First-principles data

Calculations on sodalite-type Ca4Al6O12Te with r²SCAN yield a phonon free energy at 50 K of 77 meV per atom, a phonon free energy at 100 K of 75 meV per atom, a phonon free energy at 200 K of 65 meV per atom, a phonon free energy at 298 K of 48 meV per atom, a phonon free energy at 600 K of -36 meV per atom and a phonon free energy at 1000 K of -201 meV per atom.
Calculations on Zn3WN4 [Pmn21, No. 31] with r²SCAN yield a phonon free energy at 50 K of 68 meV per atom, a phonon free energy at 100 K of 66 meV per atom, a phonon free energy at 200 K of 56 meV per atom, a phonon free energy at 298 K of 39 meV per atom, a phonon free energy at 600 K of -51 meV per atom and a phonon free energy at 1000 K of -224 meV per atom.